With transition-state theory on HSE06-D3(BJ)//r2SCAN+rVV10, we obtain for H2O adsorbed on a full inhibitor layer of acetic acid (bound by AcOH + OH* → C2H3O2* + H2O; 6.7 per nm²) on amorphous HfO2 with 6.7 OH per nm² (1.19 nm² cell, gas at 10 Pa) (remark: r2SCAN+rVV10 missed its lab check on layers' densities and losses; one patch of a glass that a learned potential made) a base-10 logarithm of the equilibrium fractional coverage of the intact adsorbate at 250 °C, without reactions of -6.6.
Calculations on the reaction Y(MeCp)3 → Y(MeCp)2* + MeCp* (Y(MeCp)3 = tris(methylcyclopentadienyl)yttrium) at a full inhibitor layer of butanethiol (bound by BuSH → C4H9S* + ½ H2; 5.6 per nm²), less one molecule per cell, on clean TiN (100) facet (at a gas pressure of 10 Pa, in a 1.78 nm² simulation cell) with transition-state theory on optB88-vdW//r2SCAN+rVV10 (remark: not checked against measurements; a surface atom is drawn up, over an unknown barrier; from a constrained structure, not a true saddle; its electronic state is in doubt; the final products' energy is unknown; the reference layer relaxed to a lower form; with estimated vibrations) yield a log10 of the net rate per site in s⁻¹ at 150 °C, ignoring competing reactions of -84.0, a log10 of the net rate per site in s⁻¹ at 250 °C, ignoring competing reactions of -68.4 and a log10 of the net rate per site in s⁻¹ at 350 °C, ignoring competing reactions of -57.8.